formula; space group; method; total magnetic moment per atom [μ_B/atom]
Na2Mn2GeS6; No. 12; r2SCAN meta-GGA; 0.00
Cs3NaPu2O9; No. 164; r2SCAN meta-GGA; 0.00
ZnCoF5; No. 14; r²SCAN+U; 0.00
Mn3Ni9Ga4; Pm-3m; r2SCAN meta-GGA; 0.95